Q: What does r²SCAN+rVV10 give for a (011) slab of Al$_2$SrO$_4$ in No. 4?
A: The specific surface energy is 1.6 J m-2.

Q: What does r²SCAN give for a (10$\bar{1}$2) slab of Hf$_2$NdN$_3$ in No. 164?
A: The specific surface energy is 1.5 J m-2.

Q: What does r²SCAN+rVV10 give for a (001) slab of CuAu-ordered AlGaAs$_2$?
A: The specific surface energy is 1.1 J m-2.

Q: What does r²SCAN+rVV10 give for a (101) slab of Sc$_5$GeTe$_5$ in No. 12?
A: The specific surface energy is 0.6 J m-2.